{"compound": "Ta4N3", "space_group": "I4/mmm", "system": "Mo on Ta's site, vacancy-ordered rock-salt structure, the lowest of the inequivalent sites", "method": "RPBE on r2SCAN geometries", "remark": "not checked against measurements", "solution energy of Mo relative to bulk Mo and bulk Ta [eV]": 0.98}
{"compound": "interstitial Rh atom in sp²-bonded a-BN", "system": "defect charge 0, energetically preferred site of each cell, arithmetic mean over cells", "method": "HSE06 on r2SCAN geometries", "remark": "not checked against measurements; the glass is a bond-switching model; the guest binds to a flaw of the glass in some cells; the glass settled further in some cells", "solution energy relative to a free Rh atom [eV]": -3.75}
{"compound": "GeS2 glass", "system": "one Cl2 molecule, deepest energy well in a single cell, centered 3.68 Å from the closest atom of the undisturbed matrix, with a closest contact of 2.65 Å between Cl and S", "method": "r2SCAN on r2SCAN+rVV10 geometries", "remark": "not checked against measurements; a learned potential made the glass; for the intact gas, which may also react with the glass", "insertion energy (from the gas phase, negative when bound) [eV]": -0.39}
{"compound": "extra Ta atom in fluorosilicate glass (SiOF) with 7% F", "system": "charge q = +1, EF − E_VBM = Eg/2, mean of the per-cell minimum-energy sites", "method": "HSE06 on r2SCAN geometries", "remark": "not checked against measurements; the glass is a bond-switching model", "solution energy relative to a free Ta atom [eV]": -3.88}
{"compound": "titanium disilicide", "space_group": "Cmcm", "system": "Sb on the Ti site, rich limits from the elemental reference phases or the onset of spontaneous vacancy formation, neglecting secondary compound phases", "method": "r²SCAN", "remark": "not checked against measurements", "solution energy of Sb under Ti-rich conditions, relative to bulk Sb [eV]": 6.49, "solution energy of Sb under Si-rich conditions, relative to bulk Sb [eV]": 5.08}
{"compound": "niobium carbide", "space_group": "Fm-3m", "system": "Mg interstitial defect", "method": "r²SCAN", "remark": "not checked against measurements", "E_sol(Mg) vs. bulk Mg [eV]": 8.39}
{"compound": "In_i in amorphous ZrB2", "system": "relaxed from the largest voids, site-averaged", "method": "RPBE on r2SCAN geometries", "remark": "not checked against measurements; a learned potential made the glass", "solution energy with bulk indium as the reference state [eV]": 2.10}
{"compound": "extra Mn atom in porous organosilicate glass (SiCOH) with two methyl groups to three Si", "system": "defect charge 0, energetically preferred site of each cell, arithmetic mean over cells", "method": "HSE06 on r2SCAN geometries", "remark": "not checked against measurements; the glass is a bond-switching model", "solution energy relative to a free Mn atom [eV]": -0.55}
{"compound": "Ti5Si3", "space_group": "P63/mcm", "system": "Os on Ti's site, the lowest of the inequivalent sites", "method": "PBEsol on r2SCAN geometries", "remark": "not checked against measurements", "solution energy of Os relative to bulk Os and bulk Ti [eV]": 0.21}
{"compound": "titanium aluminide", "space_group": "P4/mmm", "system": "Br interstitial defect, energetically preferred site, Br surrounded by 2 Al and 4 Ti, off-site Al host atoms, with respect to the isolated Br2 molecule", "method": "RPBE on rescaled r2SCAN geometries", "remark": "not checked against measurements; run without spin, though r2SCAN would give the crystal moments", "solution energy without ZPE correction [eV]": 3.96, "energy of dissolution (r2SCAN ZPVE included) [eV]": 3.99}
{"compound": "niobium disilicide", "space_group": "P6_222", "system": "K on the Si site, rich limits from the elemental reference phases or the onset of spontaneous vacancy formation, neglecting secondary compound phases", "method": "PBEsol on r2SCAN geometries", "remark": "not checked against measurements", "solution energy of K under Nb-rich conditions, relative to bulk K [eV]": 5.39, "solution energy of K under Si-rich conditions, relative to bulk K [eV]": 6.38}
{"compound": "titanium", "space_group": "P6_3/mmc", "system": "substitutional Ru", "method": "PBEsol on r2SCAN geometries", "remark": "not checked against measurements", "E_sol(Ru) vs. bulk Ru [eV]": -0.38}
{"compound": "zirconium nitride", "space_group": "Fm-3m", "system": "Ge on the N site, rich limits from the elemental reference phases or the onset of spontaneous vacancy formation, neglecting secondary compound phases", "method": "optB86b-vdW on r2SCAN geometries", "remark": "not checked against measurements", "solution energy of Ge under Zr-rich conditions, relative to bulk Ge [eV]": 2.55, "solution energy of Ge under N-rich conditions, relative to bulk Ge [eV]": 5.37}
{"compound": "TaSi2", "space_group": "P6222", "system": "Sn on Ta's site, rich limits set by the pure elements or spontaneous vacancies, ignoring other compounds", "method": "RPBE on r2SCAN geometries", "remark": "not checked against measurements", "solution energy of Sn under Ta-rich conditions, relative to bulk Sn [eV]": 5.33, "solution energy of Sn under Si-rich conditions, relative to bulk Sn [eV]": 3.99}
{"compound": "a-SiOₓ with x = 1.5 and one extra Ir atom", "system": "charge q = +2, EF − E_VBM = Eg/2, mean of the per-cell minimum-energy sites", "method": "PBEsol on r2SCAN geometries", "remark": "not checked against measurements; the glass is a bond-switching model; the glass settled further in some cells", "solution energy with bulk iridium as the reference state [eV]": 4.22, "solution energy relative to a free Ir atom [eV]": -4.15}
{"compound": "dinickel silicide", "space_group": "Pnma", "system": "Re on the Ni site, lowest-energy inequivalent site", "method": "RPBE on r2SCAN geometries", "remark": "not checked against measurements", "solution energy of Re relative to bulk Re and bulk Ni [eV]": 0.95}
{"compound": "Nb4N3", "space_group": "I4/mmm", "system": "Au on the N site, lowest of the nonequivalent sites, elemental-reference or zero-vacancy-energy bounds for the rich limits, equilibrium with other compounds disregarded", "method": "optB86b-vdW on r2SCAN geometries", "remark": "not checked against measurements", "solution energy of Au under Nb-rich conditions, relative to bulk Au [eV]": 5.24, "solution energy of Au under N-rich conditions, relative to bulk Au [eV]": 7.92}
{"compound": "VSi2", "space_group": "P6222", "system": "B trapped at a vacancy of V, B next to 4 Si and 3 V, including the vacancy's formation, B taken from B2H6 with release of H2, removed V referred to the pure element", "method": "r²SCAN", "remark": "not checked against measurements", "solution energy without ZPE correction [eV]": 4.29, "zero-point-corrected energy of solution ΔE_sol [eV]": 3.97}
{"compound": "diniobium nitride", "space_group": "P-31m", "system": "Be on the Nb site, rich limits from the elemental reference phases or the onset of spontaneous vacancy formation, neglecting secondary compound phases", "method": "optB86b-vdW on r2SCAN geometries", "remark": "not checked against measurements", "solution energy of Be under Nb-rich conditions, relative to bulk Be [eV]": 2.38, "solution energy of Be under N-rich conditions, relative to bulk Be [eV]": 0.81}
{"compound": "trinickel aluminide", "space_group": "Pm-3m", "system": "S interstitial defect, most stable position, S coordination: 6 Ni, S source: S2(g)", "method": "r2SCAN+rVV10 on rescaled r2SCAN geometries", "remark": "not checked against measurements; run without spin, though r2SCAN would give the crystal moments", "solution energy without ZPE correction [eV]": 0.53, "energy of dissolution (r2SCAN ZPVE included) [eV]": 0.60}
{"compound": "V2AlC", "space_group": "P63/mmc", "system": "Be on C's site", "method": "PBEsol on r2SCAN geometries", "remark": "not checked against measurements", "heat of solution of beryllium (references: bulk Be, diamond-phase carbon) [eV]": 3.29}
{"compound": "TiSi", "space_group": "Pnma", "system": "Zn on Si's site, rich limits set by the pure elements or spontaneous vacancies, ignoring other compounds", "method": "RPBE on r2SCAN geometries", "remark": "not checked against measurements", "solution energy of Zn under Ti-rich conditions, relative to bulk Zn [eV]": -0.36, "solution energy of Zn under Si-rich conditions, relative to bulk Zn [eV]": 1.11}
{"compound": "molybdenum disilicide", "space_group": "I4/mmm", "system": "Ir on the Si site", "method": "optB86b-vdW on r2SCAN geometries", "remark": "not checked against measurements; may not be converged with the cell's size", "solution energy of Ir relative to bulk Ir and bulk Si [eV]": 2.92}
{"compound": "Hf_i in amorphous Si3N4", "system": "defect charge 0, energetically preferred site of each cell, arithmetic mean over cells", "method": "HSE06 on r2SCAN geometries", "remark": "not checked against measurements; a learned potential made the glass; the guest binds to a flaw of the glass in some cells", "solution energy relative to a free Hf atom [eV]": -6.77}
{"compound": "ditungsten carbide", "space_group": "P-31m", "system": "Mn interstitial defect", "method": "optB86b-vdW on r2SCAN geometries", "remark": "not checked against measurements", "E_sol(Mn) vs. bulk Mn [eV]": 3.61}
{"compound": "Ti2AlN", "space_group": "P63/mmc", "system": "interstitial Cl, most stable site, Cl next to 2 Ti and 3 Al, Cl taken from HCl with release of H2", "method": "r²SCAN", "remark": "not checked against measurements", "solution energy without ZPE correction [eV]": 2.91, "zero-point-corrected energy of solution ΔE_sol [eV]": 2.92}
{"compound": "nickel monoaluminide", "space_group": "Pm-3m", "system": "K on the Ni site", "method": "optB86b-vdW on r2SCAN geometries", "remark": "not checked against measurements; may not be converged with the cell's size", "solution energy of K relative to bulk K and bulk Ni [eV]": 6.39}
{"compound": "tantalum nitride", "space_group": "P-6m2", "system": "Re on the Ta site, rich limits from the elemental reference phases or the onset of spontaneous vacancy formation, neglecting secondary compound phases", "method": "RPBE on r2SCAN geometries", "remark": "not checked against measurements", "solution energy of Re under Ta-rich conditions, relative to bulk Re [eV]": 3.23, "solution energy of Re under N-rich conditions, relative to bulk Re [eV]": 1.34}
{"compound": "Li_i in amorphous W36Si14N50", "system": "relaxed from the largest voids, site-averaged", "method": "r²SCAN", "remark": "not checked against measurements; a learned potential made the glass; an estimate, as the glass settled further at some sites", "solution energy with bulk lithium as the reference state [eV]": -1.75}
{"compound": "additional rhodium atom in an a-C:H matrix with 36 atomic percent hydrogen", "system": "charge q = -1, EF − E_VBM = Eg/2, mean of the per-cell minimum-energy sites", "method": "PBEsol on r2SCAN geometries", "remark": "not checked against measurements; the glass is a bond-switching model; the glass settled further in some cells", "solution energy with bulk rhodium as the reference state [eV]": 2.25, "solution energy relative to a free Rh atom [eV]": -4.42}
{"compound": "Mo3Al", "space_group": "Pm-3n", "system": "Mn on the Al site, rich limits from the elemental reference phases or the onset of spontaneous vacancy formation, neglecting secondary compound phases", "method": "PBEsol on r2SCAN geometries", "remark": "not checked against measurements", "solution energy of Mn under Mo-rich conditions, relative to bulk Mn [eV]": 0.51, "solution energy of Mn under Al-rich conditions, relative to bulk Mn [eV]": 1.46}
{"compound": "As2Se3 glass", "system": "one NO molecule, deepest energy well in a single cell, centered 2.9 Å from the closest atom of the undisturbed matrix, with a closest contact of 2.86 Å between N and Se", "method": "r2SCAN+rVV10", "remark": "not checked against measurements; a learned potential made the glass; the search can miss sites where the gas takes an electron or reacts", "insertion energy (from the gas phase, negative when bound) [eV]": -0.32, "vibrational zero-point contribution to the solution energy E_sol [eV]": 0.02}